Compound & Case & Theory & Remark & Result \\
\hline
OH-terminated α-quartz SiO2(0001) (geminal silanols, 9.7 OH/nm²) & etch step (*O)SiF3 + NH3(g) → *OH + SiF3(NH2)(g) (NH3 breaking the last Si-O back bond; once the site has reacted with 1 HF), 1.44 nm² supercell & HSE06-D3(BJ)//r2SCAN+rVV10 with a ωB97M-V cluster correction & r2SCAN+rVV10 missed its lab check on barriers; a better way to the gas may need less; a higher saddle may lie on the way & max(E_later − E_earlier) over all pairs of states on the reaction pathway, desorption included 1.59 eV \\
Si(001)-(2×1):Cl with rebonded SB steps & reaction PH3(g) + Cl* → PH2* + HCl(g) (exchange with a surface group; the two bonds swap partners) at a surface Si atom that is rebonded to a step, surface cell area 4.73 nm² & ωB97M-V//r2SCAN+rVV10 with a CCSD(T) cluster correction & not checked against measurements; a higher saddle may lie on the way; includes a rearrangement after desorption; the saddle covers only a later part of the step & max(Ej − Ei) over all states i and later states j of the reaction path, including the desorbed state 1.20 eV \\